Calculations on CeO2 in Fm-3m (fluorite-type structure, in shear on (111) along [11-2], other stresses relaxed) with PBEsol (remark: the same calculation in r2SCAN missed its lab check; in r2SCAN an instability sets in before the peak) yield an ideal shear strength (ISS) taken as the first peak in true stress of 16.8 GPa.

Calculations on zinc oxide (ZnO) in P6_3mc, #186 (wurtzite structure, in shear on (11-20) along [0001], other stresses relaxed) with RPBE (remark: the same calculation in r2SCAN missed its lab check; in r2SCAN an instability sets in before the peak) yield an ideal shear strength (ISS) taken as the first peak in true stress of 10.7 GPa.

With PBEsol, we obtain for carbon (C) in Fd-3m, #227 (under a constant hydrostatic tension of 2 GPa, in shear on (111) along [11-2], other stresses relaxed, stress and strain counted from the hydrostatic state) (remark: not checked against measurements) an ideal shear strength (ISS) taken as the first peak in true stress of 91.8 GPa and an engineering shear strain at peak shear stress of 31.5 %.

Calculations on zirconium diboride (ZrB2) in P6/mmm, #191 (AlB2-type structure, in shear on (10-10) along [0001], other stresses relaxed) with r2SCAN (remark: this method missed its lab check; the crystal gives way abruptly) yield an ideal shear strength (ISS) taken as the first peak in true stress of 48.1 GPa.

Calculations on InP in F-43m (under a constant hydrostatic tension of 2 GPa, in shear on (111) along [11-2], other stresses relaxed, stress and strain counted from the hydrostatic state) with PBEsol (remark: not checked against measurements; another distortion may set in much earlier) yield an ideal shear strength (ISS) taken as the first peak in true stress of 4.37 GPa and an engineering shear strain at peak shear stress of 35 %.

Calculations on hafnium oxide (HfO2) in P2_1/c, #14 (baddeleyite structure, axes a < b < c, β = 100°, in shear on (011) along [100], other stresses relaxed) with RPBE (remark: the same calculation in r2SCAN missed its lab check; the functionals may not fail in the same way) yield an ideal shear strength (ISS) taken as the first peak in true stress of 6.40 GPa.

Calculations on gallium arsenide (GaAs) in F-43m, #216 (in shear on (110) along [1-10], other stresses relaxed) with HSE06 on r2SCAN geometries (remark: the same calculation in r2SCAN missed its lab check; another distortion may set in much earlier) yield an ideal shear strength (estimated at the r2SCAN peak strain) of 7.71 GPa.

With r2SCAN, we obtain for an ordered alloy with Ga on 1 of 2 Al sites in AlN in P63mc (wurtzite structure, neutral AlGaN2 cell of symmetry P3m1, Ga fills whole (0001) planes, in shear on (10-10) along [-12-10], other stresses relaxed) (remark: not checked against measurements; earlier instabilities weren't tested) an ideal shear strength (ISS) taken as the first peak in true stress of 20.6 GPa, an engineering shear strain at peak shear stress of 24.5 % and a Δτ_ideal/τ_ideal(pure host) of 3.3 %.

With r2SCAN, we obtain for titanium disilicide (TiSi2) in Fddd, #70 (C54 structure, axes b < a < c, in shear on (001) along [010], other stresses relaxed) (remark: this method missed its lab check; in r2SCAN an instability sets in before the peak) an ideal shear strength (ISS) taken as the first peak in true stress of 22.4 GPa and a ratio of ideal shear strength to shear modulus of 0.187.

Calculations on Ta in Im-3m (in shear on (112) along [11-1], other stresses relaxed) with RPBE (remark: the same calculation in r2SCAN missed its lab check; the structure may change to another form before the highest stress; the functionals may not fail in the same way) yield an ideal shear strength (ISS) taken as the first peak in true stress of 13.3 GPa.

Calculations on magnesium oxide (MgO) in Fm-3m, #225 (in shear on (111) along [1-10], other stresses relaxed) with r2SCAN (remark: this method missed its lab check; in r2SCAN an instability sets in before the peak) yield an ideal shear strength (ISS) taken as the first peak in true stress of 19.2 GPa and a ratio of ideal shear strength to shear modulus of 0.155.

With RPBE, we obtain for Mo in Im-3m (in shear on (112) along [-1-11], other stresses relaxed) (remark: the same calculation in r2SCAN missed its lab check) an ideal shear strength (ISS) taken as the first peak in true stress of 14.8 GPa.

With r2SCAN, we obtain for Si in Fd-3m (in shear on (001) along [100], other stresses relaxed) (remark: this method missed its lab check; in r2SCAN an instability sets in before the peak) an ideal shear strength (ISS) taken as the first peak in true stress of 14.9 GPa and a ratio of ideal shear strength to shear modulus of 0.180.

With r2SCAN, we obtain for SiC in P63mc (4H polytype, in shear on (10-10) along [0001], other stresses relaxed) (remark: this method missed its lab check; the crystal gives way abruptly) an ideal shear strength (ISS) taken as the first peak in true stress of 38.0 GPa.

Calculations on nickel monosilicide (NiSi) in Pnma, #62 (MnP-type structure, axes b < a < c, in shear on (010) along [100], other stresses relaxed) with RPBE (remark: the same calculation in r2SCAN missed its lab check; not well converged with the k-mesh, so an early peak may not be real) yield an ideal shear strength (ISS) taken as the first peak in true stress of 13.5 GPa.

Calculations on SiO2 in P3121 (α-quartz structure, in shear on (01-11) along [-12-1-3], other stresses relaxed) with r2SCAN (remark: this method missed its lab check; another distortion may set in much earlier; the indices depend on the axes' setting, which may be turned 180° about c from the usual one) yield an ideal shear strength (ISS) taken as the first peak in true stress of 15.5 GPa and a ratio of ideal shear strength to shear modulus of 0.437.

Calculations on Al in Fm-3m (in shear on (110) along [1-10], other stresses relaxed) with r2SCAN (remark: this method missed its lab check; in r2SCAN an instability sets in before the peak) yield an ideal shear strength (ISS) taken as the first peak in true stress of 6.10 GPa and a ratio of ideal shear strength to shear modulus of 0.161.

With PBEsol, we obtain for scandium trialuminide (Al3Sc) in Pm-3m, #221 (L12 structure, in shear on (111) along [1-10], other stresses relaxed) (remark: the same calculation in r2SCAN missed its lab check) an ideal shear strength (ISS) taken as the first peak in true stress of 7.74 GPa.

With r2SCAN, we obtain for lithium niobate (LiNbO3) in R3c, #161 (LiNbO3-type structure, in shear on (01-12) along [0-111], other stresses relaxed) (remark: this method missed its lab check) an ideal shear strength (ISS) taken as the first peak in true stress of 10.6 GPa and a ratio of ideal shear strength to shear modulus of 0.137.

Calculations on molybdenum disilicide (MoSi2) in I4/mmm, #139 (C11b structure, in shear on (011) along [100], other stresses relaxed) with RPBE (remark: the same calculation in r2SCAN missed its lab check; in r2SCAN an instability sets in before the peak) yield an ideal shear strength (ISS) taken as the first peak in true stress of 24.7 GPa.

Calculations on tungsten (W) in Im-3m, #229 (under a constant hydrostatic tension of 2 GPa, in shear on (112) along [-1-11], other stresses relaxed, stress and strain counted from the hydrostatic state) with PBEsol (remark: not checked against measurements) yield an ideal shear strength (ISS) taken as the first peak in true stress of 18.0 GPa and an engineering shear strain at peak shear stress of 17.5 %.

With RPBE, we obtain for RuAl in Pm-3m (in shear on (112) along [11-1], other stresses relaxed) (remark: the same calculation in r2SCAN missed its lab check; in r2SCAN an instability sets in before the peak) an ideal shear strength (ISS) taken as the first peak in true stress of 18.2 GPa.

With RPBE, we obtain for Si3N4 in P63/m (β-Si3N4-type structure, in shear on (0001) along [-12-10], other stresses relaxed) (remark: the same calculation in r2SCAN missed its lab check; the crystal gives way abruptly) an ideal shear strength (ISS) taken as the first peak in true stress of 26.0 GPa.

With PBEsol, we obtain for tantalum nitride (TaN) in P-6m2, #187 (WC-type structure, in shear on (0001) along [1-100], other stresses relaxed) (remark: the same calculation in r2SCAN missed its lab check) an ideal shear strength (ISS) taken as the first peak in true stress of 28.6 GPa.